compound  space group  case  method  remark  specific surface energy [J m⁻²]
Lu  P63/mmc  (10-11) surface  r2SCAN+rVV10  -  1.38
monoclinic Pb5Bi4 (20-1)  C2/m  -  r2SCAN+rVV10  -  0.47
tetragonal Ba4Nb4O11 (113)  P4/mmm  -  r2SCAN  -  1.41
orthorhombic Al5Sb3Te3 (121)  Pmm2  -  r2SCAN  -  0.56
tetragonal Be15CdSn16P32 (110)  P-4  -  r2SCAN  -  0.96
cubic La3Ga (211)  Pm-3m  -  r2SCAN  -  0.84
monoclinic Ga2Al4O9 (100)  C2/m  -  r2SCAN  -  0.82
monoclinic hafnium molybdate (22-1)  C2/c  -  r2SCAN  perhaps lowered by a distortion  0.66
Hf5ZnSb3  P63/mcm  (11-22) surface  r2SCAN  -  1.45
MnPd7Ge2  I4/mmm  (103) surface  r2SCAN  -  1.36
rhombohedral CaGa10O16 (11-20)  R3m  -  r2SCAN  -  1.27
hexagonal Sc4GeN3 (10-10)  P63/mmc  -  r2SCAN+rVV10  -  1.68